Mg₂Cd₂ZnHgTe₆ (No. 5) by PBE -> formation energy -0.5 eV/atom
HfTaC₂ (No. 123), point defect N_C (next to 2 Hf and 4 Ta), 25% N by r2SCAN -> density of states within about 0.4 eV of the Fermi level 0.273 states/eV per atom
cubic perovskite BaMnO₃, point defect V_Ba⁰, 40-atom cell by r2SCAN -> net spin moment of the cell 2 μB, largest spin moment on one atom 2.332 μB
HfN (No. 194), (101̄0)-oriented surface, 10.9 Å film by rVV10 -> work function 4.1 eV [experiment: HfN (Fm-3m): work function = 3.7 eV]
CsFe₂SiAs (No. 107) by PBEsol -> formation energy -0.1 eV/atom
RuNiGeSi (P21), (001) surface, 14.3 Å film by PBE -> surface energy 1.5 J/m2
wurtzite Si₀.₅Ge₀.₅, (112̄0)-oriented surface, 7.8 Å film, hydrogen-capped by LDA -> electron affinity 3.3 eV
proustite Ag₃AsS₃, point defect V_As⁰, 28-atom cell, from the pure elements by PBEsol -> formation energy 1.6 eV
CuGaTe₂ (No. 166) by PBE -> lattice constant a 4.024 Å, lattice constant c 19.69 Å, density 7.007 g/cm³, mean distance to the nearest neighbour 2.812 Å, shortest distance between two atoms 2.777 Å [experiment: CuGaTe2 (chalcopyrite, I-42d): density = 5.99 g/cm³]
RhPtAl₂ (No. 123), (1 1 0)-oriented surface, 6.6 Å film by r2SCAN -> density of states within about 0.2 eV of the Fermi level 0.310 states/eV per atom
WMo₂Ni₂ (No. 12) by PET-OMat-S (machine-learned potential) -> formation energy 0.1 eV/atom
Bi₂Sb₂Se₃Te₃ (No. 8) by PBE -> shortest distance between two atoms 2.703 Å
LaIrSi3 (I4mm), neutral O interstitial, 25-atom cell, from the pure elements by PBEsol -> formation energy -2.8 eV
YBiSSe₂ (No. 160), two-dimensional crystal, 1 layer by LDA -> cleavage energy 0.3 J/m2
CuTe, point defect As_Te in a sheet, 1 in 16 by PBEsol (remark: doubtful) -> work function 4.5 eV
YLuCl₆ (No. 5), two-dimensional crystal, 1 layer by PBE+D3(BJ) -> cleavage energy 0.2 J/m2
ordered AlAs₀.₅P₀.₅ (No. 156), (112̄0)-oriented surface, 7.9 Å film by LDA -> calculated band gap 1.8 eV
Sb₂InP₃ (No. 187) by PBE+D3(BJ) (remark: doubtful: it includes the strain energy of another functional's geometry) -> formation energy 0.2 eV/atom
NbC (No. 139), point defect Ta_Nb, under -0.8% of biaxial strain in the (001) plane, 1 in 16 by PBEsol -> lattice constant a 3.116 Å, lattice constant c 4.462 Å, mean distance from the doped site to its 6 nearest neighbours 2.203 Å, change in volume per atom -0.005 %
CuAu (No. 12), (0 1 0)-oriented surface, 5.5 Å film by PBE -> surface energy 1.0 J/m2
Y₂AlSi₂ (No. 71), point defect Ga_Si, 10% Ga by r2SCAN -> density of states within about 0.4 eV of the Fermi level 0.438 states/eV per atom
PtS₂ (No. 164), point defect V_S⁰, 27-atom cell, S-rich by r²SCAN+rVV10 (remark: doubtful: it relaxed to a cell whose proportions differ from the given one's by over 8%) -> formation energy 2.3 eV
ordered W₀.₇₅Mo₀.₂₅S₂ (No. 25), point defect V_S⁰ (site 3 of 4), 24-atom cell, from the pure elements by MACE-MPA-0+D3(BJ) (machine-learned potential) -> formation energy 3.3 eV
WPb2 (P6222) by PBE -> volume 23 Å³/atom
WMo₂TaN₄ (No. 187), point defect Mn_Mo, 1 in 8 by r2SCAN (remark: doubtful) -> substitution energy -0.1 eV
LaAl4 (I4/mmm), (100) surface, 4.3 Å film by PBE -> mean distance to the nearest neighbour 2.801 Å, distance between the film's outermost nuclei 2.416 Å, shortest distance between two atoms 2.674 Å
ordered In₀.₅Ga₀.₅Bi (No. 115) by MACE-MPA-0 (machine-learned potential) -> formation energy 0.0 eV/atom
HgSbS3 (P-1) by LDA -> calculated band gap 0.6 eV
MoCr3B4 (Amm2), neutral Cr vacancy (site 2 of 2), 24-atom cell, from the pure elements by LDA (remark: doubtful: it includes the strain energy of another functional's geometry) -> formation energy 2.8 eV
Al₃BP₄ (No. 215) by PBE+D3(BJ) -> volume 18 Å³/atom
Pt7Au (Fm-3m), neutral Pt vacancy (next to 12 Pt), 32-atom cell, Au-rich by r2SCAN -> formation energy 1.2 eV
Nb₃VN₄ (No. 187), (112̄0)-oriented surface, 7.3 Å film by r2SCAN -> density of states within about 0.2 eV of the Fermi level 0.444 states/eV per atom